DFT results

Within HSE06 ΔSCF on r²SCAN+rVV10 geometries, a C atom (in C2H6N; bonded to 3 H and N; one of 2 alike) of the adsorbed product of the step HfCp(NMe2)3 → Hf(C5H5)(NMe2)2* + NMe2* on bare (-111) surface of monoclinic HfO2 (at a coverage of 0.76/nm²) (remark: not checked against measurements; the product may have lower forms) is found to have a ΔE_B(C 1s) relative to C bound to one N and 3 H in gaseous (C5H5)Hf[N(CH3)2]3 of -0.82 eV.